DFT results

Task: estimate the DD-PBE0 on HSE06 geometries result for the Si_{Hf}–V_{O} center in ferroelectric orthorhombic hafnium oxide (S = 1/2 center of charge -1 and roughly C1 symmetry, on the O site coordinated by 3 Hf at 2.10 Å on average) (remark: the electron may be partly the host's own).
Answer: net unpaired spin on all hafnium atoms combined 0.20 electrons, net unpaired spin on all oxygen atoms combined 0.31 electrons and net unpaired spin on all silicon atoms combined 0.49 electrons

Task: estimate the PBEsol on HSE06 geometries result for the point defect Y_{Hf} in ordered Hf0.5Zr0.5O2 (Pc, no. 7) (polar orthorhombic, layer-by-layer Hf/Zr ordering on (001), defect charge 0, total spin 1/2, defect point group ≈ C1) (remark: a lower, rearranged state exists; the defect's images may have set the spin's place).
Answer: net unpaired spin on all hafnium atoms combined -0.02 electrons, net unpaired spin on all oxygen atoms combined 1.03 electrons, net unpaired spin on all yttrium atoms combined 0.00 electrons and net unpaired spin on all zirconium atoms combined -0.01 electrons